formula; space group; case; method; surface energy σ [J/m2]
(100) Ag₂RuF₈ surface; #12; terminated by F over Ag; DFT-r2SCAN; 0.18
(100) Ti₂Cu₃ surface; #129; terminated by Ti₂Cu₃ over Ti₂Cu₃; DFT-r2SCAN; 2.25
(101̄0) KAuF₆ surface; #166; terminated by F over 2 F and KAu; DFT-r2SCAN; 0.13
BaZnF4; Cmc21; (110) surface, ending in F over Ba; DFT-r2SCAN; 0.60